V4MoC4 (I4/m)
functional: DFT (r2SCAN)
magnetic moment: 0.00 μB/atom

rhombohedral TiW<sub>4</sub> (R-3m)
functional: DFT (r2SCAN)
magnetic moment: 0.00 μB/atom

monoclinic nickel(II) metavanadate (C2/m)
functional: DFT (r2SCAN)
remark: the magnetic order is undecided
magnetic moment: 0.00 μB/atom

tetragonal Cs<sub>2</sub>InSe<sub>2</sub>I (I-4m2)
functional: r2SCAN+rVV10
magnetic moment: 0.00 μB/atom

InAl3O6 (Pna21)
functional: DFT (r2SCAN)
magnetic moment: 0.00 μB/atom

tetragonal ordered Hf<sub>0.5</sub>Zr<sub>0.5</sub>Al<sub>3</sub> (I4mm)
functional: DFT (PBEsol)
magnetic moment: 0.00 μB/atom

tetragonal Be<sub>2</sub>PdSe<sub>2</sub>S (P-4m2)
functional: DFT (r2SCAN)
magnetic moment: 0.00 μB/atom

orthorhombic Pr<sub>2</sub>CuSn<sub>4</sub> (Pnma)
functional: DFT (r2SCAN)
remark: 4f moments left out
magnetic moment: 0.00 μB/atom

cubic Ru<sub>3</sub>In<sub>2</sub>Sb<sub>5</sub> (I-43m)
functional: r2SCAN+rVV10
magnetic moment: 0.00 μB/atom

TlSn2Br5 (I4/mcm)
functional: DFT (r2SCAN)
magnetic moment: 0.00 μB/atom

inverse trirutile Cr2WO6 (P42/mnm)
functional: r2SCAN+U
magnetic moment: 0.00 μB/atom

Ta3Mn (P4/mmm)
functional: DFT (r2SCAN)
magnetic moment: 0.00 μB/atom

tetragonal Cu<sub>3</sub>HgZn<sub>2</sub>GaSiTe<sub>8</sub> (P-4)
functional: hybrid DFT (HSE06)
magnetic moment: 0.00 μB/atom

RbNa2CoV2O8 (P-3m1)
functional: r2SCAN+rVV10
magnetic moment: 0.00 μB/atom

monoclinic LuGaO<sub>3</sub> (P2<sub>1</sub>/c)
functional: r2SCANh
magnetic moment: 0.00 μB/atom

orthorhombic Ba<sub>2</sub>Pb<sub>2</sub>Ti<sub>3</sub>O<sub>10</sub> (Fmm2)
functional: DFT (r2SCAN)
magnetic moment: 0.00 μB/atom